First-principles data

SiH(NMe2)3 adsorbed on bare Ta(110), coverage 0.81 per nm², intact by r2SCAN+rVV10 (remark: partly dissociated, with a bond stretched by over 18%; at best metastable, as a reacted form is lower in r2SCAN+rVV10) -> length of the shortest adsorbate-to-surface Si-Ta bond 2.76 Å, length of the shortest adsorbate-to-surface N-Ta bond 2.17 Å, largest Δd(Si-N) on adsorption 0.348 Å, largest Δd(C-N) on adsorption 0.021 Å, largest Δd(C-H) on adsorption 0.012 Å